DFT results

crystal	symmetry	case	theory	remark	result	experiment
cubic Laves phase Al2Y	-	biaxial ε_∥ = +0.5%, (001) plane	DFT-r2SCAN	-	density of states within about 0.2 eV of the Fermi level 0.529 states/eV per atom	-
ordered Hf0.4Ti0.6N	#12	biaxial ε_∥ = -2.4%, (001) plane	DFT-PBEsol	-	density of states within about 0.2 eV of the Fermi level 0.385 states/eV per atom; mean in-plane stress, positive in tension -15.25 GPa	-
CdCu	#221	biaxial ε_∥ = +1.5%, (001) plane	DFT-PBEsol	-	density of states within about 0.2 eV of the Fermi level 0.257 states/eV per atom; mean Fermi velocity 14.03 10⁵ m/s; mean in-plane stress, positive in tension 0.379 GPa	-
η2-CuAl	-	uniaxial [001] strain of +4.5%	DFT-r2SCAN	-	density of states within about 0.2 eV of the Fermi level 0.203 states/eV per atom; energy relative to the unstrained cell 13.72 meV/atom; uniaxial stress, positive in tension 7.079 GPa	-
PbCa3	#221	ε_biax = +2% in the (110) plane, all other strains zero	MS2	doubtful: the average over energy may be far from the value at the Fermi level itself, and can even change the other way	density of states within about 0.2 eV of the Fermi level 0.403 states/eV per atom; mean Fermi velocity 1.533 10⁵ m/s	-
B11 AgTi	-	biaxial ε_∥ = -0.75%, (001) plane	PW91	-	density of states within about 0.2 eV of the Fermi level 0.496 states/eV per atom; energy relative to the unstrained cell 0.886 meV/atom; mean in-plane stress, positive in tension -1.015 GPa	-
In2PF	#129	-	DFT-PBEsol	-	density of states within about 0.2 eV of the Fermi level 0.206 states/eV per atom	-
Cu2Br3	#167	-	DFT-r2SCAN	-	density of states within about 0.2 eV of the Fermi level 0.581 states/eV per atom; spin polarisation near the Fermi level -87.51 %; largest spin moment on one atom 0.306 μB	-
Al5Ta3	#47	-	DFT-PBEsol	-	density of states within about 0.2 eV of the Fermi level 0.509 states/eV per atom	-
hexagonal InNi2	#194	at p = 8 GPa	DFT-r2SCAN	-	density of states within about 0.2 eV of the Fermi level 0.613 states/eV per atom	-
Ge5Sn3	P3m1	-3% biaxial strain in the (11-20) plane	PBE+D3	-	density of states within about 0.2 eV of the Fermi level 0.089 states/eV per atom; energy relative to the unstrained cell 17.70 meV/atom; mean in-plane stress, positive in tension -3.382 GPa	-
ordered SnS0.5Se0.5Te	#156	-	DFT-PBEsol	-	density of states within about 0.2 eV of the Fermi level 0.537 states/eV per atom	-
Ni2PClBr2	-	sheet, -3% uniaxial strain in its plane, at right angles to a shortest lattice vector	RPBE	-	density of states within about 0.2 eV of the Fermi level 0.412 states/eV per atom; spin polarisation near the Fermi level 1.42 %; largest spin moment on one atom 0.834 μB; uniaxial stress, positive in tension -1.611 N/m	-
fluorite-type SnO2	#225	-	DFT-PBE	doubtful	density of states within about 0.2 eV of the Fermi level 0.016 states/eV per atom	-
C15 Al2Ca	#227	at p = 1 GPa	DFT-PBEsol	-	density of states within about 0.2 eV of the Fermi level 0.451 states/eV per atom; melting point 1515 K	Al2Ca (Fd-3m) at ambient pressure: melting point = 1353 K
CuAg	#156	-	DFT-PBEsol	-	density of states within about 0.2 eV of the Fermi level 0.289 states/eV per atom; mean Fermi velocity 11.15 10⁵ m/s	-
AlIn2NSb2	#119	ε_biax = -3% in the (001) plane, all other strains zero	DFT-PBEsol	-	density of states within about 0.2 eV of the Fermi level 0.337 states/eV per atom; energy relative to the unstrained cell 21.04 meV/atom; mean in-plane stress, positive in tension -4.596 GPa	-
alpha-ZrSi	-	-	DFT-PBE	-	density of states within about 0.2 eV of the Fermi level 0.274 states/eV per atom	-
Li2CuO2	C2/c	-1% uniaxial strain along [100]	DFT (LDA)	doubtful	density of states within about 0.2 eV of the Fermi level 0.572 states/eV per atom; uniaxial stress, positive in tension -1.274 GPa	-
SnC	#187	-	r2SCAN+rVV10	-	density of states within about 0.2 eV of the Fermi level 0.433 states/eV per atom; mean Fermi velocity 8.340 10⁵ m/s; energy relative to the P63mc structure 916.9 meV/atom	-
TaGe	#194	-	DFT (LDA)	-	density of states within about 0.2 eV of the Fermi level 0.788 states/eV per atom; mean Fermi velocity 4.308 10⁵ m/s	-
Ge	#194	-	PBE+SOC	-	density of states within about 0.2 eV of the Fermi level 0.456 states/eV per atom	-
PtIrS2Te2	#8	ε_biax = +1.5% in the (001) plane, all other strains zero	PBE+D3(BJ)	-	density of states within about 0.2 eV of the Fermi level 0.294 states/eV per atom; energy relative to the unstrained cell 4.948 meV/atom; mean in-plane stress, positive in tension 2.582 GPa	-
T′-phase CuLa2O4	-	-	DFT-PBE	doubtful	density of states within about 0.2 eV of the Fermi level 0.117 states/eV per atom	-